Calculated properties

With HSE06, we obtain for Cr5Ir4 in I4/mmm a calculated VBM–CBM gap of 0.0 eV.